Calculated properties

Crystal & Symmetry & Case & Method & Mean atomic volume [Å3/atom] \\
\hline
NiPdAuZn3 & I4/mmm, tetragonal & +0.75% biaxial strain in the (110) plane & DFT-HSE06 & 14.1 \\